Calculations on a neutral Li self-interstitial (Li_i) in LiNaNb2O6 (R3, #146) (40-atom cell) with HSEsol (remark: doubtful) yield a net μ_spin per cell of 0.500 μB and a largest atomic spin magnetic moment of 0.075 μB. Calculations on a neutral In vacancy (V_In) in GaInP2 (P3m1, #156) (36-atom cell) with HSE06 hybrid DFT (remark: doubtful) yield a net μ_spin per cell of 1 μB. With SCC-DFTB+LJ (tight binding), we obtain for a neutral C vacancy (V_C) (site 1 of 2) in C (R-3m, #166) (36-atom cell) (remark: doubtful: the moment doesn't fit the electron count, so bands are partly filled on this k-mesh) a net μ_spin per cell of 1.621 μB and a largest atomic spin magnetic moment of 0.394 μB. Calculations on F on the O site (F_O) (site 3 of 3) in Mg4O5Zn (R-3m, #166) (1 in 20) with PBE+D3 (remark: doubtful) yield a net μ_spin per cell of 0.116 μB and a largest atomic spin magnetic moment of 0.013 μB. With PBE+D3(BJ), we obtain for Zn substituting for Al (site 2 of 2) in InGaAl2N4 (I-4) (1 in 8) (remark: doubtful) a net μ_spin per cell of 0.388 μB and a largest atomic spin magnetic moment of 0.087 μB. Calculations on neutral Cu in an interstitial position (Cu_i) in Ba2HfO4 (I4/mmm, #139) (35-atom cell) with LDA+U (remark: doubtful) yield a net μ_spin per cell of 0.003 μB and a largest atomic spin magnetic moment of 0.000 μB. Calculations on a neutral Al-on-As antisite (next to 4 Al) in GaAl3As4 (Amm2) (32-atom cell) with optB88-vdW (remark: doubtful: the moment doesn't fit the electron count, so bands are partly filled on this k-mesh) yield a net μ_spin per cell of 1.307 μB and a largest atomic spin magnetic moment of 0.098 μB. Calculations on neutral Cu in an interstitial position (Cu_i) in Ge11Si (P3m1, #156) (36-atom cell) with DFT (PBEsol) (remark: doubtful) yield a net μ_spin per cell of 0.234 μB and a largest atomic spin magnetic moment of 0.031 μB.